Simulation summary

PtS (platinous sulfide) (P4_2/mmc, tetragonal), -3% isotropic strain within the (001) plane | PET-OMat-S (machine-learned potential) | strain energy Es: 14.53 meV atom⁻¹ | direction-averaged in-plane stress σip (positive for tension): -4.294 GPa
YTlS2 (R-3m) | LDA | cell volume per atom: 24.2 Å³ per atom
ZrLi (Pm-3m) | RPBE (remark: without LO-TO splitting) | maximum zone-center phonon frequency (no LO-TO splitting): 389 cm^-1
tetragonal lead(II) titanate (P4mm, tetragonal) | PBEsol on HSE06 bands with spin–orbit coupling | one-third of the trace of the hole mobility tensor at 300 K: 74.80 cm²/Vs | μh (⊥ c, 300 K): 94.20 cm²/Vs | 300 K hole mobility along the crystallographic c axis: 36.01 cm²/Vs | μh (strain-plane average, 300 K): 94.20 cm²/Vs | hole mobility μh normal to the plane of strain at 300 K: 36.01 cm²/Vs